Computed values

At the HSE06 level, Al$_6$N$_5$P (P31m) shows a calculated lowest direct band-gap energy E$_{dir}$ of 4.408 eV.